Calculated properties

According to SevenNet-0 (machine-learned potential), RuNi (R-3m) has a V/N of 12.6 Å³/atom.
According to DFT-PBEsol, a film with its surfaces parallel to the (110) planes of GaP (gallium(III) phosphide) (about 10 Å thick, with N for the outermost P) has an E_vac − EF of 4.94 eV.